Calculated properties

compound	space group	system	theory	remark	result
Cd₄HgSe₂Te₃	No. 160	+2.4% uniaxial strain along [11-20]	MACE-MPA-0 (machine-learned potential)	-	volume 34.4 A^3/atom
ordered BeCl₁.₅I₀.₅	No. 8	-	GLLB-SC	doubtful	direction-averaged hole mass mh (harmonic mean) 6.198 m₀